Simulation summary

SrCoSi2O6 (C2/c)
functional: DFT-PBEsol
largest atomic moment: 2.50 μB
magnetisation: 0.00 T
lead of parallel spins over the best other order: -4 meV per magnetic atom

MgNiO(SO4) (C2/c)
functional: r2SCAN+U
formation energy: -1.9 eV per atom

thallium monoiodide (Fm-3m)
functional: DFT-PBE
density: 6.07 g/cm³
energy above competing phases: -303 meV/atom
cohesive energy: 2.34 eV/atom
observed: TlI (Cmcm): density = 7098 kg/m³ (288 K), cohesive energy = 2.1 eV per atom

fcc iron(I) hydride
functional: DFT-r2SCAN
density: 6.92 g/cm³
energy above competing phases: 60 meV/atom
cohesive energy: 3.44 eV/atom
states at Fermi level: 0.39 per eV per atom

In2HfF6 (P-3m1)
functional: DFT-PBE
magnetic moment: 0.0 μB per atom

Ba2MnCd2As2O2 (I4/mmm)
functional: DFT-r2SCAN
magnetic moment: 0.0 μB per atom

K2Na2SiSe4 (Ibam)
functional: r2SCAN+rVV10
formation energy: -1.2 eV per atom

TlPO4 (Cmcm)
functional: DFT-HSE06
calculated least direct gap: 2.98 eV